Computed values

Crystal; System; Theory; On-site force constant of Se (softest direction) [eV/Å²]; On-site force constant of Se (intermediate direction) [eV/Å²]; On-site force constant of Se (stiffest direction) [eV/Å²]
tetragonal rutile SnO2; Se atom occupying an O lattice site (Se(O)), neutral, Se relaxed off the site; r²SCAN; 7.0; 17.3; 32.7